DFT results

Q: What does r2SCAN give for an isolated P solute atom in chromium monogermanide (CrGe) in P2₁3 (remark: it replaces Ge; with a chemical potential of 0.0 eV for the replaced atom)?
A: The heat of solution from its element is -0.58 eV.

Task: estimate the CCSD(T) embedded in RPA+ result for a neutral vacant F site in cesium fluoride (CsF) (rock-salt, charge state 0, unpaired electrons: 1) (remark: not checked against measurements).
Answer: formation energy (against half a free F2 molecule) 6.36 eV

Task: estimate the r2SCAN result for a dilute Al solute in NiRhP in P4/nmm (remark: it replaces P).
Answer: heat of solution at saturation 0.65 eV and change of volume 2.6 Å³ per solute atom

Q: What does r²SCAN+rVV10 give for platinum diselenide (PtSe₂) in Pbca?
A: The layer electron affinity is 3.85 eV, the layer thickness between outermost nuclei is 1.52 Å, the layer spacing in the crystal is 4.11 Å and the shortest contact between layers is 3.50 Å.